Formula  System  Functional  Log10 of the equilibrium fractional coverage by the intact molecule, ignoring reactions (250 °C)
bare Ir(111)  H2 adsorbed, 1.02 nm² cell, gas at 10 Pa  transition-state theory on r2SCAN+rVV10  -6.1